{"compound": "AcScO₃", "space_group": "#167", "system": "neutral v_Ac defect, supercell of 40 atoms", "method": "PBEsol", "net μ_spin per cell [μB]": 2.926, "largest atomic spin magnetic moment [μB]": 0.165}